Ba3Ca4Ag4 [Immm] by r2SCAN -> mean Bader basin volume (Ba) 33.9 Å³, mean Bader basin volume (Ca) 20.9 Å³, mean Bader basin volume (Ag) 51.8 Å³
GdCo2SiC [Cmcm] by r2SCAN -> mean Bader basin volume (Gd) 14.9 Å³, mean Bader basin volume (Co) 12.3 Å³, mean Bader basin volume (Si) 14.2 Å³, mean Bader basin volume (C) 11.5 Å³
Mg8PtIn5 [I-4m2] by r2SCAN -> mean Bader basin volume (Mg) 8.3 Å³, mean Bader basin volume (Pt) 48.7 Å³, mean Bader basin volume (In) 39.8 Å³
V4MnFe [C2/m] by r2SCAN -> mean Bader basin volume (V) 11.8 Å³, mean Bader basin volume (Mn) 14.5 Å³, mean Bader basin volume (Fe) 14.9 Å³
Mg7Zn5 [C2/m] by r2SCAN -> mean Bader basin volume (Mg) 7.8 Å³, mean Bader basin volume (Zn) 33.2 Å³
CaGeS2 [Pmn2_1] by r2SCAN -> mean Bader basin volume (Ca) 13.2 Å³, mean Bader basin volume (Ge) 18.2 Å³, mean Bader basin volume (S) 28.6 Å³
BaPt2ZnIn [I-4m2] by r2SCAN -> mean Bader basin volume (Ba) 24.8 Å³, mean Bader basin volume (Pt) 26.9 Å³, mean Bader basin volume (Zn) 15.5 Å³, mean Bader basin volume (In) 19.2 Å³
Ta2NbRh [Fm-3m] by r2SCAN -> mean Bader basin volume (Ta) 15.4 Å³, mean Bader basin volume (Nb) 16.4 Å³, mean Bader basin volume (Rh) 19.3 Å³
Cr2VO5 [I4_1/amd] by r²SCAN+U -> mean Bader basin volume (Cr) 8.3 Å³, mean Bader basin volume (V) 8.2 Å³, mean Bader basin volume (O) 14.0 Å³
FePt8Zn2 [C2/m] by r2SCAN -> mean Bader basin volume (Fe) 9.6 Å³, mean Bader basin volume (Pt) 16.6 Å³, mean Bader basin volume (Zn) 10.0 Å³
YPtGe2 [Cmcm] by r2SCAN -> mean Bader basin volume (Y) 16.1 Å³, mean Bader basin volume (Pt) 24.0 Å³, mean Bader basin volume (Ge) 19.1 Å³
Tl2Ho2USe6 [C2/m] by r²SCAN+rVV10 -> mean Bader basin volume (Tl) 32.1 Å³, mean Bader basin volume (Ho) 16.0 Å³, mean Bader basin volume (U) 20.7 Å³, mean Bader basin volume (Se) 35.5 Å³